Computed values

trigonal ScIn2Y3Al6N12 [P31m, No. 157] was studied in PBE, where its energy of mixing from InYAl2N4 and ScYAl2N4 in the P3m1 structure equals 2.170 meV/atom and its hole mass (harmonic mean over directions) equals 1.256 m_e.